Computed values

BuNH2 adsorbed on amorphous SiO2 with 4.1 OH per nm², coverage 0.69 per nm², intact by ωB97M-V//r²SCAN+rVV10 (remark: the same calculation in r2SCAN+rVV10 missed its lab check; one small patch, and a learned potential made the glass; the surface is metastable, as it has a lower form) -> adsorption energy, negative when adsorption is favourable -1.23 eV
normal Ga-O bond near the interface of a-Al2O3 on a-InGa3Zn2O8, 0.9 Å into the amorphous InGa3Zn2O8 from interface 2, total charge 0, reaction: Ga-O + H2 → Ga-H + H-O by HISS (remark: one path at one site in one model; not checked against measurements) -> energy of the initial state with respect to the neutral site plus free H2 0.55 eV, ΔETS vs. neutral site + H2(g) 1.60 eV, energy of the final state with respect to the neutral site plus free H2 1.16 eV
a single W adatom on Ru(0001) with Ta in a quarter of its top layer by transition-state theory on RPBE with r²SCAN+rVV10's prefactor (remark: not checked against measurements; the added element's arrangement is assumed) -> single-path hopping rate in the most favorable direction at 25 °C 5e-15 s⁻¹, single-path hopping rate in the most favorable direction at 100 °C 1.2e-09 s⁻¹, single-path hopping rate in the most favorable direction at 250 °C 0.0016 s⁻¹, single-path hopping rate in the most favorable direction at 400 °C 4.0 s⁻¹
oxygen vacancy near the a-SiO2/a-InGaZnO4 interface (model 2), 1.2 Å into the amorphous InGaZnO4 from interface 1, total charge 0, reaction: the O vacancy + H2 → 2 H on its cations by RPBE (remark: one path at one site in one model; the products have a lower arrangement; not checked against measurements) -> Ea,rev 0.46 eV, reaction energy, ΔE 0.56 eV
α-alumina, F interstitial defect, in the lowest form on its migration path by DD-r²SCAN (remark: a rival form or path lies close; not checked against measurements) -> P_min (q = +1, EF at VBM), lowest principal value of the elastic dipole tensor Pij (P > 0 for expansion) 14.1 eV, middle principal elastic dipole moment at charge +1, Fermi level at VBM (sign convention: positive expands the crystal) 22.4 eV, largest eigenvalue of the defect force-dipole tensor at charge +1, with the Fermi level at the valence band edge (positive when the defect expands the lattice) 24.0 eV
m-hafnium oxide, F–vacancy defect pair (F_{O}–V_{O}), on the O site with 3 Hf neighbours at a mean 2.08 Å and the O site with 3 Hf neighbours at a mean 2.08 Å, net spin 0 μB at charge +3 and 1 μB at charge +2 by DD-r²SCAN (remark: the pair isn't bound at some charges; the host also self-traps holes; such values missed their lab check) -> vertical emission energy for radiative capture of a hole by the defect in charge state +2 2.56 eV, vertical hole photoionization energy of the defect in charge state +3 5.25 eV
amorphous-phase InGaZnO4, O atom (bonded to 2 In and 2 Zn; to 2 In and 1 Zn without the defect; 2.40 Å from the defect) at interstitial H (charge -1; as H on metal; nearest metals Zn at 1.7 Å, Zn at 1.8 Å, In at 2.2 Å, Zn at 2.5 Å and In at 3.2 Å) by LAK on r²SCAN geometries (remark: such values missed their lab check; a learned potential made the glass; usually not the lowest form at this charge) -> ¹⁷O C_Q -3.86 MHz
amorphous phase of In-Ga-Zn-O with 1:1:4 cation stoichiometry, In atom (bonded to 4 O; to 5 O without the defect; 2.41 Å from the defect) at an O vacancy (charge 0; the missing O was bonded to 1 In, 1 Ga and 2 Zn; nearest metals Ga at 1.6 Å, Zn at 1.7 Å, In at 2.4 Å, Zn at 2.6 Å and Zn at 3.3 Å) by HSE06 on r²SCAN geometries (remark: such values missed their lab check, which had only other elements; a learned potential made the glass) -> quadrupole coupling constant C_Q of ¹¹⁵In -212 MHz
formation of the PtH⁺/H⁻ ion pair in electron collisions with free PtH2 molecules by ωB97M-V//ωB97X-D3(BJ) (remark: not checked against measurements; unsure, as CCSD(T) disagrees; spin-contaminated) -> 0 K thermochemical limit for the reaction 11.41 eV
Hf-substituted InGaZnO4 (R3m, 25% of the Zn sublattice, 3.1×10²¹ cm⁻³), crystal with Ga and Zn in separate layers, periodic array of neutral dopants, at the undoped r2SCAN lattice, no spin-orbit coupling by LAK on r²SCAN geometries (remark: not checked against measurements) -> doping-induced conduction band edge shift (aligned at the host cores) -0.125 eV, fraction of spectral weight preserved at the conduction band edge 98 %, hafnium character of the conduction band edge 2.1 %
gas-phase electron-impact dissociative ionization TaCl5(CO) + e⁻ → Cl⁺ + TaCl4(CO) + 2e⁻ by PBE0-D3(BJ)//ωB97X-D3(BJ) (remark: not checked against measurements) -> 0 K thermochemical limit for the reaction 16.38 eV
rhodium aluminide [Pm-3m], freestanding nanowire (growth direction [110], diameter 1.52 nm), 58 atoms per repeat, as Al29Rh29, 300 K, current along the wire by PBEsol on rescaled r²SCAN geometries (remark: not checked against measurements; its moments gain little, and may vanish with more k-points; the k-mesh may miscount a channel) -> ballistic conductance 8.05 G₀, conductance per unit cross-section in the ballistic limit 0.344 ×10¹⁵ S/m², (G_bal/A)/(G_bal/A)_bulk 0.814, fraction of bulk conductivity at the same constant scattering time 0.383, percentage of ballistic conductance carried by majority-spin electrons 52 %
bare TiN(100), surface Ti atom (bonded to 5 N, and to N of the adsorbate; level with the adsorbate-free surface's top heavy atom; one of 3 alike) beside intact adsorbed Ta(NMe2)5, coverage 0.86 per nm² by r²SCAN ΔSCF on r²SCAN+rVV10 geometries (remark: its lab check passed, but had no case like this) -> ΔBE(Ti 2p3/2) vs. the substrate peak 0.19 eV, initial-state contribution to the Ti 2p3/2 core-level shift relative to the substrate peak 0.24 eV, relaxation contribution to the Ti 2p3/2 chemical shift with respect to the substrate peak -0.05 eV
silicon [Fd-3m], in shear on (001) along [110], other stresses relaxed by RPBE -> shear force per unit deformed area at 1.4% shear strain 1.04 GPa, shear force per unit deformed area at 3.5% shear strain 2.59 GPa, shear force per unit deformed area at 7% shear strain 5.15 GPa, shear force per unit deformed area at 10.5% shear strain 7.56 GPa, shear force per unit deformed area at 14% shear strain 9.79 GPa, shear force per unit deformed area at 17.5% shear strain 11.6 GPa
an isolated pair of neutral Hf and Au atoms, lowest electronic state found, classical scattering by the repulsive part of the potential, Au striking Hf at rest, by laboratory energy by scalar-relativistic r²SCAN (remark: not checked against measurements) -> nuclear stopping power per unit atomic number density at 210 eV 564 eV Å², nuclear stopping power per unit atomic number density at 631 eV 1140 eV Å², nuclear stopping power per unit atomic number density at 2104 eV 2290 eV Å², nuclear stopping power per unit atomic number density at 6311 eV 4060 eV Å²
gas-phase reaction [Ga(OMe)]2 → 2 Ga(OMe) by ωB97M(2)//PBE0-D3(BJ) (remark: not checked against measurements) -> enthalpy of dissociation at 298 K 123.7 kJ mol⁻¹